Simulation summary

At the DFT-PBEsol level, Sr4Zn2As2BiSb (Cm) shows a compression modulus of 37 GPa.